Simulation summary

Calculations on melt-quenched amorphous 71ZrO₂·29Y₂O₃ with r2SCAN with HSE06's shift (remark: a learned potential made the glass) yield a theoretical Tauc gap of 5.107 eV and a refractive index at 633 nm of 2.097.

Calculations on a Sn-on-Sc substitution in melt-quenched amorphous Sc₄₀O₆₀ (averaged over sites, EF = E_VBM, μ_Sn from grey Sn, μ_Sc from hcp Sc) with DFT (r2SCAN) (remark: the same calculation in HSE06 failed its lab check; a learned potential made the glass) yield a formation energy (charge +1) of 3.49 eV, a formation energy (charge 0) of 6.91 eV and a formation energy (charge -1) of 9.33 eV.

With r2SCAN+rVV10, we obtain for melt-quenched amorphous Ge₆As₁₅S₇₉ (remark: a learned potential made the glass; this method failed its lab check; its conductivities tend to be low) a Allen-Feldman thermal conductivity at 300 K of 0.166 W/(m K) and a thermal diffusivity at 300 K of 0.122 mm²/s.

With r2SCAN+rVV10, we obtain for amorphous Ti39Hf31Zr19Nb11 oxide (remark: a learned potential made the glass) a harmonic heat capacity (500 K) of 0.501 J/(g K) and a harmonic heat capacity (600 K) of 0.519 J/(g K).

With hybrid DFT (HSE06), we obtain for a Lu-on-Zr substitution in melt-quenched amorphous Zr₃₃.₃₃O₆₆.₆₇ (mean of the individual site values) (remark: this method missed its lab check; a learned potential made the glass; only 2 of 6 sites gave a value) a vertical level above valence band (charge -1 to 0) of 0.02 eV and a vertical level below conduction band (charge -1 to 0) of 5.25 eV.

Calculations on melt-quenched amorphous As₄₀Te₂₀Se₄₀ with r2SCAN+rVV10 (remark: a learned potential made the glass) yield a harmonic heat capacity (100 K) of 0.209 J/(g K), a harmonic heat capacity (150 K) of 0.244 J/(g K), a harmonic heat capacity (200 K) of 0.261 J/(g K), a harmonic heat capacity (250 K) of 0.269 J/(g K), a harmonic heat capacity (300 K) of 0.274 J/(g K) and a harmonic heat capacity (400 K) of 0.279 J/(g K).

Calculations on amorphous Hf36Ta33Si31 oxide with r2SCAN+rVV10 (remark: a learned potential made the glass; this method failed its lab check; its conductivities tend to be low) yield a Allen-Feldman thermal conductivity (600 K) of 0.740 W/(m K).

With r2SCAN+rVV10, we obtain for melt-quenched amorphous Ge₄₁As₂₅Se₃₄ (remark: a learned potential made the glass; its conductivities tend to be high) a Cahill-Pohl minimum thermal conductivity at 300 K of 0.40 W/(m K), a Cahill-Pohl minimum thermal conductivity at high temperature of 0.41 W/(m K), a longitudinal speed of sound of 3.07 km/s and a transverse speed of sound of 1.71 km/s.